Calculated properties

## Ag2 Ga2 Mg1 (space group #139)
DFT-r2SCAN results
enthalpy of formation: 0.00 eV per atom

## NaV3O6(SO4)2 (space group R32)
DFT-r2SCAN results
enthalpy of formation: -2.00 eV per atom